[r²SCAN] EuAlTeO6 (P312, No. 149): electron effective mass in the ab plane = 13 m0, electron effective mass along c = 9.8 m0
[r²SCAN] NaBaCrH6 (F-43m): largest sphere-integrated spin magnetic moment = 2.08 μ_B